{"formula": "HfN3TiZr", "sg": "No. 107", "xc": "PBEsol", "remark": "without LO-TO splitting", "highest phonon wavenumber at q = 0 (without LO–TO splitting) [cm-1]": 626}